DFT results

trigonal Ta$_{2}$Sn$_{3}$Te$_{10}$ (space group P$\bar{3}$m1, #164), +3% (0001) biaxial strain by r2SCAN+D3(BJ) => DOS within ~0.4 eV of E$_{F}$ 0.505 states/eV per atom, strain energy E$_{s}$ 15.20 meV per atom, average in-plane stress (σ$_{xx}$ + σ$_{yy}$)/2 (tensile > 0) 2.568 GPa
orthorhombic Re$_{3}$Pt$_{5}$ (space group Cmmm, #65) by HSE06 => DOS within ~0.4 eV of E$_{F}$ 0.885 states/eV per atom
hexagonal HfFe$_{6}$Ge$_{4}$Si$_{2}$ (space group P6/mmm, #191) by HSE12s (remark: doubtful: this method may have relaxed the cell to another structure than the given one) => DOS within ~0.4 eV of E$_{F}$ 0.246 states/eV per atom, largest local spin magnetic moment μ$_{spin}$ 3.239 μ_B
CuRuAl2 (space group P4/mmm) by PBEsol => DOS within ~0.4 eV of E$_{F}$ 0.446 states/eV per atom
Sr6TaSe8 (space group Fm-3m) by LDA => DOS within ~0.4 eV of E$_{F}$ 0.438 states/eV per atom
hexagonal Sc$_{3}$Sb$_{2}$Te (space group P6$_{3}$/mmc, #194) by HSE06 => DOS within ~0.4 eV of E$_{F}$ 0.326 states/eV per atom
cubic Nb$_{4}$Ti$_{4}$Ru$_{4}$Al$_{3}$Ga (space group P$\bar{4}$3m, #215) by r²SCAN => DOS within ~0.4 eV of E$_{F}$ 0.639 states/eV per atom, spin polarization around the Fermi energy 81.90 %, largest local spin magnetic moment μ$_{spin}$ 1.202 μ_B
VMn3Te8 (space group R-3m) by BEEF-vdW => DOS within ~0.4 eV of E$_{F}$ 0.549 states/eV per atom, spin polarization around the Fermi energy 27.34 %, largest local spin magnetic moment μ$_{spin}$ 3.149 μ_B
Hf3Co2Pt2Si5 (space group Pmm2) by PBEsol => DOS within ~0.4 eV of E$_{F}$ 0.498 states/eV per atom
triclinic Nb$_{3}$VAu$_{2}$ (space group P$\bar{1}$, #2) by r²SCAN => DOS within ~0.4 eV of E$_{F}$ 0.682 states/eV per atom, relative energy vs. Amm2 ordering 2.338 meV per atom
MnGa2Al6 (space group P-62m), P-62m order with 67% unlike pairs by r²SCAN (remark: not the ground state; doubtful) => DOS within ~0.4 eV of E$_{F}$ 0.391 states/eV per atom, energy measured from that of the P$\bar{6}$2m ordering with an unlike-pair fraction of 0% 94.44 meV per atom
Au5CoCu4Bi2 (space group Cm) by r²SCAN (remark: not the ground state) => DOS within ~0.4 eV of E$_{F}$ 0.340 states/eV per atom, spin polarization around the Fermi energy -8.81 %, largest local spin magnetic moment μ$_{spin}$ 1.978 μ_B
rhombohedral In$_{2}$Ti$_{2}$Al$_{3}$Sb$_{7}$ (space group R3m, #160) by PBEsol => DOS within ~0.4 eV of E$_{F}$ 0.402 states/eV per atom, spin polarization around the Fermi energy -3.17 %, largest local spin magnetic moment μ$_{spin}$ 0.221 μ_B
LaY3Zn3Ga (space group R-3m), R-3m order with 25% unlike pairs by PBEsol => DOS within ~0.4 eV of E$_{F}$ 0.843 states/eV per atom, energy measured from that of the R3m ordering with an unlike-pair fraction of 50% -3.209 meV per atom
orthorhombic CuMgO2 (space group #67) by r²SCAN => DOS within ~0.4 eV of E$_{F}$ 0.276 states/eV per atom
Pd4Ni (space group R-3m), spins alternating (0001) planes by r²SCAN => DOS within ~0.4 eV of E$_{F}$ 1.117 states/eV per atom, largest local spin magnetic moment μ$_{spin}$ 1.096 μ_B, total energy relative to the FM-initialised calculation 23.42 meV per Ni atom
orthorhombic CaNi$_{2}$Pd$_{2}$Pb$_{6}$ (space group Amm2, #38) by r²SCAN => DOS within ~0.4 eV of E$_{F}$ 0.510 states/eV per atom
monoclinic Pt$_{3}$TiTeSe$_{7}$ (space group Cm, #8), +1.6% (001) biaxial strain by rev-vdW-DF2 => DOS within ~0.4 eV of E$_{F}$ 0.302 states/eV per atom, strain energy E$_{s}$ 2.377 meV per atom, average in-plane stress (σ$_{xx}$ + σ$_{yy}$)/2 (tensile > 0) 1.131 GPa
orthorhombic Ag$_{3}$AlS$_{4}$ (space group Pmm2, #25) by PBEsol+D3 => DOS within ~0.4 eV of E$_{F}$ 0.633 states/eV per atom
tetragonal Cu$_{9}$InSn$_{2}$ (space group P4/mmm, #123) by r²SCAN => DOS within ~0.4 eV of E$_{F}$ 0.278 states/eV per atom
orthorhombic Fe$_{3}$Co$_{3}$PdNi$_{5}$ (space group Pmm2, #25), under an applied pressure of 4 GPa by r²SCAN => DOS within ~0.4 eV of E$_{F}$ 0.594 states/eV per atom, spin polarization around the Fermi energy -55.27 %, largest local spin magnetic moment μ$_{spin}$ 3.085 μ_B
Mn2Ir3Ge (space group P63/mmc) by HSE12s (remark: not the ground state) => DOS within ~0.4 eV of E$_{F}$ 0.408 states/eV per atom, spin polarization around the Fermi energy 17.23 %, largest local spin magnetic moment μ$_{spin}$ 4.599 μ_B
CaAg5AlGa (space group Cmcm) by PBEsol => DOS within ~0.4 eV of E$_{F}$ 0.313 states/eV per atom
W2Sn2S5Se3 (space group P3m1) by EV93 => DOS within ~0.4 eV of E$_{F}$ 0.276 states/eV per atom
monoclinic Pd$_{8}$Sn$_{2}$Bi (space group C2/m, #12), +1.6% [100] uniaxial strain by HISS => DOS within ~0.4 eV of E$_{F}$ 0.295 states/eV per atom, strain energy E$_{s}$ 0.793 meV per atom, uniaxial stress (tension positive) 1.086 GPa
pyrite-type palladium diselenide, under an applied pressure of 2 GPa by PBEsol => DOS within ~0.4 eV of E$_{F}$ 0.561 states/eV per atom
Sc4Ir3RhPt4Zn4 (space group P-43m) by LDA (VWN) => DOS within ~0.4 eV of E$_{F}$ 0.396 states/eV per atom
tetragonal RuGe$_{2}$ (space group I4/mcm, #140) by r2SCAN-L => DOS within ~0.4 eV of E$_{F}$ 0.535 states/eV per atom
monoclinic BaSrGa$_{2}$ (space group P2$_{1}$/m, #11) by LDA => DOS within ~0.4 eV of E$_{F}$ 0.630 states/eV per atom
V12PbAs3 (space group Fm-3), on the lattice of V12GeAs3 by r²SCAN => DOS within ~0.4 eV of E$_{F}$ 0.774 states/eV per atom
tetragonal La$_{3}$Ni$_{2}$S$_{6}$ (space group I4/mmm, #139), +2.4% (001) biaxial strain by r²SCAN => DOS within ~0.4 eV of E$_{F}$ 0.479 states/eV per atom, strain energy E$_{s}$ 14.04 meV per atom, average in-plane stress (σ$_{xx}$ + σ$_{yy}$)/2 (tensile > 0) 4.061 GPa
monoclinic TaSn$_{3}$S$_{2}$Se$_{6}$ (space group P2/m, #10) by r2SCAN+rVV10 => DOS within ~0.4 eV of E$_{F}$ 0.191 states/eV per atom